Calculated properties

formula & system & method & remark & initial-state O 1s binding-energy shift (relative to its element's mean in the defect-free film) [eV] & initial-state O 1s binding-energy shift (relative to the same atom without the defect) [eV] \\
\hline
amorphous multicomponent oxide with In, Ga and Zn cations in a mole ratio of 10:1:1 & O atom (bonded to 2 In and 1 Zn; 3.93 Å from the defect) at an O vacancy holding one H (charge -1; as H on metal; the missing O was bonded to 4 In; nearest metals In at 2.0 Å, In at 2.5 Å, In at 2.5 Å, Ga at 2.7 Å and In at 3.2 Å) & DFT-r2SCAN & not checked against measurements; a learned potential made the glass; it may ionize in a larger cell; metals trap two of the electrons, and in HSE06 such forms are almost never as stable as charge +1; includes a lasting rearrangement of the glass; without the cell's charged background, about 0.2 eV higher per unit of positive charge; with the core hole its sign may differ & 0.05 & 0.03 \\
amorphous In-Zn oxide (In:Zn = 1:3) & O atom (bonded to 2 In and 2 Zn; 2.06 Å from the defect) at interstitial H (charge -1; as a hydroxyl; nearest metals Zn at 2.5 Å, Zn at 2.6 Å, Zn at 2.7 Å, Zn at 2.7 Å and In at 2.9 Å) & DFT-r2SCAN & not checked against measurements; a learned potential made the glass; it may ionize in a larger cell; metals trap two of the electrons, and in HSE06 such forms are almost never as stable as charge +1; includes a lasting rearrangement of the glass; without the cell's charged background, about 0.2 eV higher per unit of positive charge; with the core hole its sign may differ & 0.17 & 0.21 \\
gallium zinc oxide (amorphous, 1 Ga per 1 Zn) & O atom (bonded to 2 Ga and 1 Zn; 3.51 Å from the defect) at interstitial H (charge +1; as a hydroxyl; nearest metals Ga at 2.4 Å, Zn at 2.6 Å, Zn at 2.6 Å, Ga at 2.6 Å and Zn at 2.7 Å) & DFT-r2SCAN & not checked against measurements; a learned potential made the glass; without the cell's charged background, about 0.2 eV higher per unit of positive charge; with the core hole its sign may differ & 0.28 & 0.14 \\
amorphous multicomponent oxide with In, Ga and Zn cations in a mole ratio of 5:1:3 & O atom (bonded to 4 In; 3.45 Å from the defect) at an O vacancy with one H 2.4 Å away (charge -1; as H on metal; the missing O was bonded to 2 In, 1 Ga and 1 Zn; the metals nearest to the vacant site are In at 1.5 Å, In at 1.8 Å, Zn at 2.6 Å, Ga at 2.9 Å and Zn at 3.7 Å) & DFT-r2SCAN & not checked against measurements; a learned potential made the glass; it may ionize in a larger cell; metals trap two of the electrons, and in HSE06 such forms are almost never as stable as charge +1; without the cell's charged background, about 0.2 eV higher per unit of positive charge; with the core hole its sign may differ & 0.21 & -0.05 \\